Crystal & Space group & Case & Method & Remark & Magnetic moment per atom [Bohr magnetons per atom] \\
\hline
EuYRu4Al6 & P6/mmm & sheared by +0.75% between the [1-100] and [0001] axes & GGA-PBEsol & - & 0.60 \\
LiMn2AsO6 & Cmm2 & - & PBE+U & - & 0.60 \\
VFeNiGe & F-43m & - & GGA-PBE & doubtful & 0.27 \\
gadolinium oxyselenide & P-3m1 & [0001] axis strained uniaxially by -0.75% & PBE+U & - & 2.80 \\